amorphous SiO2 of low density, one NH3 molecule, at one cell's bottleneck, in a ring of 8 Si and 8 O atoms, centred 2.74 Å from the nearest atom of the undisturbed glass, closest contact H to O 2.21 Å
functional: transition-state theory on r²SCAN+rVV10
remark: not checked against measurements; the glass is a bond-switching model; the top is approximate, as no saddle converged; uncertain by an order of magnitude or more; a real film may be far more permeable
log10 of that cell's dilute-gas permeability in mol/(m s Pa) at 200 °C: -13.6
log10 of that cell's dilute-gas permeability in mol/(m s Pa) at 400 °C: -13.8
log10 of that cell's dilute-gas permeability in mol/(m s Pa) at 900 °C: -13.8